First-principles data

hybrid DFT (HSE06) predicts that an O atom (bonded to 4 Al at 1.81 to 2.11 Å; 3.9 Å into the amorphous Al2O3 from the interface) in a stack of amorphous Al<sub>2</sub>O<sub>3</sub> capped with amorphous HfO<sub>2</sub> (remark: one small model of the interface) has a net charge on O from ground-state IAO population analysis of -0.86 e.
HSE06 + Boltzmann transport with a constant relaxation time predicts that β-SrSi2 (I41/amd) (r2SCAN structure) (remark: the same calculation in r2SCAN missed its lab check on Hall coefficients for a constant mean free path; a component's sign depends on the scattering that is assumed) has a normal Hall coefficient at 295 K (low field along a, negative for n-type conduction) of 3.80 ×10⁻¹⁰ m³/C, an ordinary part of the weak-field Hall coefficient at 295 K for H//c (R<sub>H</sub> < 0 if electron-like) of 0.502 ×10⁻¹⁰ m³/C and a direction-averaged ordinary low-field Hall coefficient R<sub>H</sub> at 295 K (negative for electrons) of 2.70 ×10⁻¹⁰ m³/C.
transition-state theory on r2SCAN+rVV10 with PBEsol's prefactor gives an Ir monomer on Ru(10-10) (remark: this method missed its lab check on barriers; the slab's magnetism may be an artefact) a per-path rate constant for hopping in the direction with the second-lowest barrier at 25 °C of 8.2e-12 s⁻¹, a per-path rate constant for hopping in the direction with the second-lowest barrier at 100 °C of 3.9e-07 s⁻¹, a per-path rate constant for hopping in the direction with the second-lowest barrier at 250 °C of 0.084 s⁻¹ and a per-path rate constant for hopping in the direction with the second-lowest barrier at 400 °C of 76 s⁻¹.
DFT (r2SCAN) predicts that an O atom (neighbours Ga at 1.90 Å (which has 5 O), Ga at 2.01 Å (5 O), In at 2.17 Å (6 O), Ga at 2.19 Å (5 O); 2.4 Å from the defect) at an O vacancy (charge +2; the missing O was bonded to 1 In and 2 Ga; nearest metals In at 2.1 Å, Ga at 2.3 Å, Ga at 2.5 Å, Ga at 2.6 Å and Ga at 3.5 Å) in amorphous In-Ga-Zn-O (In:Ga:Zn = 2:3:1) (remark: not checked against measurements; a learned potential made the glass; without the cell's charged background, about 0.2 eV higher per unit of positive charge; with the core hole its sign may differ) has an initial-state O 1s core-level shift (CLS) from the mean O binding energy in the defect-free film of 0.05 eV and an O 1s binding energy shift in the initial-state approximation, relative to the same atom without the defect of -0.58 eV.
B2GP-PLYP-D3(BJ)//ωB97X-D3(BJ) predicts that the formation of the V(OH)<sub>2</sub>⁺/OH⁻ ion pair in electron collisions with free V(OH)<sub>3</sub> molecules (remark: not checked against measurements) has a thermochemical threshold at 0 K of 9.70 eV.
rev-vdW-DF2//PBE0-D3(BJ) predicts that the gas-phase reaction Al(CH3CH(CH2)CH3)2(MeCp) → Al(MeCp) + CH3CH(CH3)CH2CH2CH(CH3)CH3 (remark: not checked against measurements) has a reaction enthalpy Δ<sub>r</sub>H at T = 298 K of 21.0 kJ mol⁻¹.
DFT-PBEsol gives wurtzite AlN doped with 8.33% Er on the cation sites (zero stress, one Al<sub>44</sub>Er<sub>4</sub>N<sub>48</sub> SQS supercell, coherent switching path through the planar layered-hexagonal structure) (remark: not checked against measurements) a ΔE<sub>sw</sub> (switching barrier) of 177.8 meV per formula unit, a total energy change on polarization reversal with the dopant configuration frozen of 0.3 meV per formula unit and a spontaneous polarization P<sub>s</sub> (half the switched charge along c) of 126.4 μC/cm2.
PBEsol at r2SCAN's lattice gives Mg on Si's site in diamond cubic Si (Fd-3m) (charge -2, Td symmetry) an average distance between the defect Mg and its 4 neighbouring Si atoms in a supercell of 64 lattice sites sampled at a single k-point of 2.486 Å.
CCSD(T)//ωB97X-D3(BJ) gives gas-phase CH4 activation by PtCl2(CO) through oxidative addition to yield PtH(CH3)Cl2(CO) (remark: the same calculation in ωB97M-V missed its lab check on transition metals' reaction enthalpies; a species has a lower, rearranged form) an enthalpy change of the reaction at 298 K of 27.2 kJ mol⁻¹.
ωB97M-V/SMD//B3LYP-D4 gives the wet chemical oxidation of the Ga-Sb bond in GaSb (cluster model GaCl<sub>2</sub>(H<sub>2</sub>O)-SbH<sub>2</sub>) by aqueous Br<sub>2</sub> (3 additional explicit water molecules, 1 M etchant, stepwise oxidation) (remark: this method missed its lab check; the change with temperature is unreliable; rough, as its top isn't a saddle; B3LYP-D4 and ωB97M-V disagree, so the saddle may be misplaced; the metal has fewer neighbors than in many solids, so may react far more easily than its film; the metal may hold too few waters; ωB97M-V's barriers on metals are below measured ones) a ΔG‡(80 °C, largest rise from reactants or any earlier minimum) of 36.1 kJ mol⁻¹ and a decadic logarithm of the Eyring–Polanyi rate per bond in s⁻¹ at 80 °C with etchant at 1 mol dm⁻³ of 7.5.
optB88-vdW//rev-vdW-DF2 predicts that SiHI(ads) → SiH(ads) + I(ads) on NiSi(010) (Ni/Si termination, b < a < c) (remark: not checked against measurements) has a reaction energy relative to isolated adsorbed species, without coadsorbate interactions of -0.28 eV.
ωB97M-V//ωB97X-D3(BJ) gives the gas-phase dissociation n-Si4H10⁺ → SiH3SiH2SiH2SiH2 + H⁺ (parent molecule: tetrasilane) (remark: not checked against measurements) a ΔE of dissociation at 0 K of 8.47 eV.
PBEsol + dilute-defect thermodynamics gives interstitial Si in OsSi (Pm-3m) (remark: not checked against measurements; a host atom left its site as it relaxed; may not be converged with the cell's size) an E<sub>f</sub>,eff (low T, stoichiometric composition) of 7.01 eV.
RPBE//rev-vdW-DF2 predicts that Mo(C<sub>6</sub>H<sub>6</sub>)(ads) → Mo(ads) + C<sub>6</sub>H<sub>6</sub>(ads) on Mo(111) (remark: this method puts whole depositions too far uphill) has a reaction energy relative to isolated adsorbed species, without coadsorbate interactions of 0.84 eV.
ωB97M-V//ωB97X-D3(BJ) predicts that the gas-phase dissociation ZnEt(NEt2) → Zn(NEt2) + C2H5 (remark: not checked against measurements) has a bond dissociation energy (BDE) at 0 K of 3.04 eV.
r2SCAN+rVV10 predicts that the reaction Si-O + NH3 → Si-NH2 + H-O of one molecule with one Si-O bond in a-SiOCN (11 at.% H, Si<sub>40</sub>O<sub>40</sub>N<sub>18</sub>C<sub>10</sub>H<sub>14</sub> supercell) (attack at the Si of one SiO4 unit, 1.64 Å bond taken as typical, leaving O shared by 2 Si with a bridging angle of 114°) (remark: not checked against measurements; the glass is a bond-switching model) has an initial-state energy (molecule next to the bond) referenced to the free gas and the bare glass of -0.37 eV.
transition-state theory on HSE06-D3(BJ)//r2SCAN+rVV10 gives the reaction N-H* + HfCl4 → N-HfCl3* + HCl at a full inhibitor layer of 2,2,6,6-tetramethyl-3,5-heptanedione (enol) (bound by Hthd + NH2* → C11H19O2* + NH3; 1.7 per nm²), less one molecule per cell, on amorphous Si<sub>3</sub>N<sub>4</sub> with surface densities of 4.3 NH<sub>2</sub> and 4.3 NH per nm² (lateral cell area 1.16 nm², under 10 Pa of gas) (remark: not checked against measurements; its edge-sharing tetrahedra may be unusually reactive; one patch of a glass that a learned potential made; the reference layer relaxed to a lower form; the slab has a lower form; with estimated vibrations) a log10 of the site-normalised net rate (s⁻¹) at 150 °C, parallel reactions not considered of -1.2, a log10 of the site-normalised net rate (s⁻¹) at 250 °C, parallel reactions not considered of 1.5 and a log10 of the site-normalised net rate (s⁻¹) at 350 °C, parallel reactions not considered of 3.3.
binary-encounter-Bethe (BEB) theory on Hartree-Fock orbitals with an ωB97M-V threshold gives gaseous MoO(OEt) (name: ethoxooxomolybdenum) (remark: not checked against measurements; Hartree-Fock's electronic state may differ from DFT's) a total electron impact ionisation cross-section at 8 eV of 0.0427 Å², a total electron impact ionisation cross-section at 10 eV of 0.308 Å², a total electron impact ionisation cross-section at 12 eV of 0.637 Å², a total electron impact ionisation cross-section at 15 eV of 1.57 Å², a total electron impact ionisation cross-section at 20 eV of 4.07 Å² and a total electron impact ionisation cross-section at 30 eV of 7.88 Å².
ωB97M-V without VV10//ωB97X-D3(BJ) gives gaseous AlH3(NMe3) (name: trihydrido(trimethylamine)aluminium) a molecular dipole moment of 5.27 D.
RPBE//rev-vdW-DF2 gives the reaction MoF5* → MoF4* + F* on Si-terminated tetragonal MoSi2(112) precovered with 7.3 H per nm² (1.24 nm² cell) (remark: the surface itself rearranges; the layer rearranges into a higher form than its reference, and a lower one may exist; no saddle, as the path falls straight to the products; further bonds break past the saddle) an E<sub>a</sub> along the proposed path (from the adsorbed reactant) of 0.25 eV.
r2SCAN+rVV10 predicts that the band of the Si-O stretch of OH bonded to Si (mixed with the motion of the slab's own bonds; one mode per cell) at the reacting site before the step O-H* + SiMe3(NMe2) → O-SiMe3* + HNMe2 on dried amorphous SiO2, with strained, exposed Si and 1.4 free OH per nm² (1.5 nm² cell) (remark: not checked against measurements; one small patch, and a learned potential made the glass) has an absolute IR intensity A per cell (E-field perpendicular to the surface) of 18 km/mol.
DFT (r2SCAN) predicts that an O atom (bonded to 3 In; 2.86 Å from the defect) at an O vacancy holding one H (charge +1; as H on metal; the missing O was bonded to 4 In; nearest metals In at 2.2 Å, In at 2.2 Å, In at 2.5 Å, In at 3.1 Å and Zn at 3.4 Å) in amorphous In-Ga-Zn-O (In:Ga:Zn = 10:1:1) (remark: not checked against measurements; a learned potential made the glass; without the cell's charged background, about 0.2 eV higher per unit of positive charge; with the core hole its sign may differ) has an initial-state O 1s core-level shift (CLS) from the mean O binding energy in the defect-free film of -0.29 eV and an O 1s binding energy shift in the initial-state approximation, relative to the same atom without the defect of 0.18 eV.
DFT (r2SCAN) gives an O atom (bonded to 2 In and 1 Ga at 1.82 to 2.22 Å) (the lower in coupling of 2 such) in amorphous InGaZnO<sub>4</sub> with a low mass density of 4.75 g cm⁻³ (defect-free quenched configuration #2) (remark: such values missed their lab check; a learned potential made the glass; the sign means little, as η is near 1) a ¹⁷O quadrupole coupling constant (C_Q) of -3.47 MHz and a quadrupolar asymmetry of 0.97.
PBEsol + Boltzmann transport with a constant mean free path gives L12 LaSn3 (Pm-3m) (r2SCAN structure) (remark: the same calculation in r2SCAN missed its lab check) an ordinary Hall coefficient R<sub>0</sub> in the weak-field limit at 295 K (negative for electron-like carriers) of -0.270 ×10⁻¹⁰ m³/C.
ωB97M-V//ωB97X-D3(BJ) gives the gas-phase dissociation Cp⁻ → C5H4 (SMILES [C]1C=CC=C1) + H⁻ (parent molecule: cyclopentadienyl radical) (remark: not checked against measurements) a ΔE of dissociation at 0 K of 5.86 eV.
HSE06 ΔSCF on r2SCAN geometries predicts that an O atom (neighbours Zn at 1.99 Å (which has 4 O), Zn at 2.02 Å (5 O), Zn at 2.06 Å (4 O), In at 2.22 Å (6 O)) in amorphous In-Ga-Zn-O (In:Ga:Zn = 2:1:1) (defect-free quenched configuration #6) (remark: not checked against measurements; a learned potential made the glass) has an O 1s core-level binding energy shift relative to the O average in the defect-free film of -0.05 eV.
HSE06 on r2SCAN geometries predicts that an O atom (bonded to 2 In and 2 Zn; 2.72 Å from the defect) at an O vacancy holding two H (charge +2; as one H on metal and a hydroxyl; the missing O was bonded to 1 In and 3 Zn; nearest metals Zn at 1.9 Å, Zn at 2.0 Å, Zn at 2.4 Å, In at 2.6 Å and Ga at 3.1 Å) in amorphous In-Ga-Zn-O (In:Ga:Zn = 1:1:4) (remark: such values missed their lab check; a learned potential made the glass) has a ¹⁷O quadrupole coupling constant (C_Q) of 2.22 MHz.
CCSD(T)//ωB97X-D3(BJ) gives the EI fragmentation W(CO)(PH<sub>3</sub>) + e⁻ → [PH<sub>3</sub>]⁺ + W(CO) + 2e⁻ (gas phase) (remark: not checked against measurements; a ground state's spin is unsure) a thermochemical threshold at 0 K of 11.26 eV.
B2GP-PLYP-D3(BJ)//ωB97X-D3(BJ) gives gaseous BFBr2 (name: dibromofluoroborane) a vertical ionization potential of 10.93 eV and an adiabatic ionization energy of 10.67 eV.
scalar-relativistic r2SCAN gives an isolated pair of neutral As and Ba atoms (lowest electronic state found, positive if the Ba end is positive) a dipole moment with the atoms 0.7 Å apart of 0.64 D, a dipole moment with the atoms 0.8 Å apart of 1.24 D, a dipole moment with the atoms 0.9 Å apart of 2.21 D, a dipole moment with the atoms 1 Å apart of 3.04 D, a dipole moment with the atoms 1.1 Å apart of 3.42 D and a dipole moment with the atoms 1.2 Å apart of 3.47 D.
r2SCAN+rVV10 gives single Zr atom on suspended 1H-MoS<sub>2</sub> monolayer with three S-column vacancies surrounding a single ring (at the energy maximum along the penetration reaction coordinate) a normal distance to the central plane of the 2D layer of 0.00 Å, an electrons lost by Zr according to Bader charge analysis of 1.17 e, a Hirshfeld-partitioned spin magnetization on Zr of 0.17 μ_B, a net magnetic moment (spin) of 2 μ_B, a distance of closest approach between Zr and Mo atoms of 2.27 Å and a distance of closest approach between Zr and S atoms of 2.75 Å.
DFT-PBEsol gives a fully strained (unrelaxed in-plane) epitaxial Fe layer on Au(110) (remark: the same calculation in r2SCAN+rVV10 missed its lab check on wetting; two layers have merged into one denser, buckled layer) an energy per atom to add ML 3, referenced to strain-free bulk metal of -0.20 eV.